Benchmark for K2Hg3Se4 (Pbcn)

Density. Calculations give 6.34 g/cm³ with r2SCAN+rVV10. Measurements give 6.42 g/cm³ (orthorhombic, 153 K, X-ray density, X-ray diffraction).